Relaxed structures from a DFT study of O on P's site next to O on P's site in GaP (F-43m)

They can include metastable forms, forms that only their symmetry keeps from distorting, and reference structures, such as a clean host or a free molecule. Many lattices were held, and may come from another functional. Learned potentials proposed many of the starting structures, and made any amorphous part.

A supercell with the defect (108 Ga, 2 O and 106 P atoms, charge +2), relaxed in r2SCAN:
216
Lattice="0 0 16.3558 0 16.3559 0 -16.3559 0 0" pbc="T T T"
Ga -10.909 0.001 -0.001
Ga -8.179 2.729 0.002
Ga -2.734 2.746 0.012
Ga -10.894 5.465 0
Ga -5.452 5.461 0.007
Ga -13.637 8.188 0.004
Ga -8.17 8.191 0.01
Ga -10.92 10.912 0.008
Ga -5.436 10.916 0.013
Ga -0.003 10.904 0.001
Ga -8.19 13.633 -0.001
Ga -2.726 8.23 0.052
Ga -13.679 13.63 0.064
Ga -2.663 13.729 0.192
P -4.022 1.289 1.345
P -14.979 1.386 1.381
P -9.552 1.364 1.361
P -12.264 4.103 1.369
P -6.788 4.066 1.367
P -1.365 4.102 1.358
P -15.003 6.828 1.368
P -9.537 6.828 1.373
P -4.083 6.831 1.373
P -12.31 9.575 1.374
P -6.8 9.561 1.376
P -1.365 9.631 1.443
P -15.164 12.334 1.43
P -9.548 12.268 1.364
P -4.084 12.308 1.404
P -12.279 14.987 1.369
P -6.833 15.004 1.352
O -1.64 14.726 1.63
Ga -2.663 16.164 2.627
Ga -8.19 0.001 2.722
Ga -10.922 2.71 2.726
Ga -5.411 2.68 2.72
Ga -0.03 2.734 2.725
Ga -13.647 5.452 2.726
Ga -8.156 5.452 2.726
Ga -2.733 5.453 2.725
Ga -10.923 8.194 2.726
Ga -5.411 8.224 2.732
Ga -0.03 8.17 2.726
Ga -8.189 10.903 2.729
Ga -13.679 10.968 2.726
Ga -10.902 13.63 2.726
Ga -5.509 13.63 2.726
Ga -0.403 13.629 2.726
Ga -13.679 16.292 2.726
Ga -2.663 11.095 2.824
O -1.638 12.53 3.825
P -1.365 1.272 4.008
P -15.164 14.926 4.021
P -4.084 14.952 4.047
P -12.31 1.328 4.077
P -6.8 1.343 4.075
P -15.003 4.075 4.084
P -9.536 4.076 4.079
P -4.083 4.073 4.077
P -12.265 6.801 4.083
P -6.787 6.838 4.085
P -1.364 6.802 4.094
P -14.98 9.519 4.07
P -9.551 9.54 4.09
P -4.022 9.615 4.106
P -12.28 12.273 4.083
P -6.833 12.256 4.099
P -9.547 14.991 4.087
Ga -2.663 13.532 5.26
Ga -13.637 2.716 5.448
Ga -8.17 2.713 5.442
Ga -2.726 2.675 5.398
Ga -5.452 5.443 5.444
Ga -8.179 8.175 5.45
Ga -2.734 8.159 5.439
Ga -13.679 13.63 5.388
Ga -10.92 16.347 5.444
Ga -5.436 16.343 5.439
Ga -0.003 -0.001 5.451
Ga -10.893 5.439 5.452
Ga -0.003 5.435 5.454
Ga -13.602 8.146 5.474
Ga -10.909 10.903 5.453
Ga -5.462 10.896 5.46
Ga -8.189 13.626 5.453
Ga -16.136 10.663 5.693
P -4.022 12.25 6.741
P -1.365 14.913 6.725
P -9.541 1.348 6.8
P -4.079 1.344 6.794
P -15.002 1.356 6.807
P -12.265 4.076 6.806
P -6.811 4.079 6.806
P -1.372 4.054 6.784
P -14.993 6.798 6.818
P -9.535 6.808 6.813
P -4.092 6.811 6.811
P -12.259 9.533 6.823
P -6.82 9.538 6.818
P -1.392 9.506 6.85
P -14.98 12.286 6.837
P -9.551 12.266 6.816
P -12.31 14.981 6.78
P -6.8 14.98 6.795
Ga -5.411 13.624 8.132
Ga -2.726 16.304 8.126
Ga -10.895 2.717 8.169
Ga -5.445 2.715 8.166
Ga -0.008 2.717 8.169
Ga -13.619 5.438 8.181
Ga -8.171 5.445 8.177
Ga -2.727 5.434 8.16
Ga -16.334 8.141 8.214
Ga -10.889 8.169 8.187
Ga -5.454 8.176 8.179
Ga -13.602 10.882 8.21
Ga -8.179 10.906 8.181
Ga -2.734 10.917 8.197
Ga -10.923 13.63 8.162
Ga -0.03 13.63 8.186
Ga -8.17 16.346 8.165
Ga -13.637 16.352 8.168
P -1.372 1.332 9.505
P -12.265 1.354 9.528
P -6.811 1.355 9.53
P -14.999 4.082 9.533
P -9.539 4.084 9.536
P -4.089 4.082 9.532
P -12.265 6.812 9.544
P -6.812 6.813 9.542
P -1.378 6.806 9.55
P -9.535 9.543 9.548
P -4.092 9.545 9.545
P -6.787 12.271 9.518
P -15.003 14.988 9.527
P -9.537 14.983 9.528
P -4.083 14.982 9.524
P -14.993 9.538 9.558
P -12.265 12.273 9.554
P -1.365 12.262 9.553
Ga -10.893 0 10.891
Ga -0.003 0.002 10.887
Ga -13.619 2.729 10.889
Ga -8.17 2.725 10.896
Ga -2.727 2.709 10.884
Ga -16.35 5.453 10.903
Ga -10.895 5.452 10.904
Ga -5.447 5.453 10.903
Ga -13.619 8.175 10.917
Ga -8.171 8.179 10.911
Ga -2.727 8.196 10.922
Ga -10.893 10.904 10.916
Ga -5.452 10.912 10.913
Ga -0.003 10.902 10.921
Ga -13.647 13.63 10.904
Ga -8.156 13.63 10.904
Ga -2.733 13.63 10.903
Ga -5.452 16.348 10.894
P -14.993 1.366 12.249
P -9.535 1.361 12.259
P -4.092 1.36 12.262
P -12.265 4.092 12.264
P -6.812 4.092 12.264
P -1.379 4.1 12.256
P -14.999 6.822 12.274
P -9.539 6.82 12.271
P -4.089 6.823 12.273
P -6.811 9.549 12.277
P -12.265 9.55 12.28
P -1.372 9.572 12.302
P -15.003 12.272 12.281
P -9.536 12.276 12.279
P -4.083 12.278 12.282
P -12.264 14.987 12.253
P -6.788 14.989 12.29
P -1.365 14.998 12.254
Ga -13.601 0.022 13.596
Ga -10.889 2.736 13.62
Ga -5.455 2.729 13.627
Ga -16.334 2.765 13.591
Ga -13.619 5.466 13.626
Ga -8.171 5.46 13.63
Ga -2.727 5.472 13.647
Ga -10.895 8.187 13.638
Ga -5.445 8.19 13.641
Ga -0.008 8.186 13.638
Ga -13.636 10.908 13.64
Ga -8.17 10.914 13.643
Ga -10.922 13.629 13.646
Ga -0.031 13.631 13.622
Ga -2.734 16.344 13.61
Ga -8.179 16.354 13.627
Ga -2.726 10.958 13.681
Ga -5.411 13.636 13.676
P -12.259 1.371 14.985
P -6.82 1.367 14.989
P -1.393 1.4 14.955
P -14.993 4.107 14.989
P -9.535 4.097 14.994
P -4.092 4.094 14.996
P -12.265 6.828 15.002
P -6.811 6.826 15.001
P -1.372 6.85 15.024
P -15.002 9.548 15
P -9.541 9.556 15.008
P -4.078 9.561 15.012
P -12.31 12.278 15.027
P -6.8 12.281 15.012
P -14.979 14.975 14.97
P -9.552 14.994 14.992
P -1.365 12.348 15.083
P -4.022 15.011 15.067
Ga -16.132 0.247 16.108
Ga -5.462 0.009 16.347
Ga -13.601 2.759 16.334
Ga -0.003 5.469 16.354
